First-principles data

crystal  system  theory  remark  pressure coefficient of the energy separation from the VBM up to the (0/-2) level [meV/GPa]  pressure dependence of the (0/-2) level depth below E_C, d(E_C − E_T)/dP [meV/GPa]
rhombohedral LAO  Sr–Mg defect pair (Sr_La–Mg_Al), ground-state configuration in each charge state  DD-r2SCAN  rough, as the host's stress is far from linear; the pair may not be bound; not checked against measurements  -12  4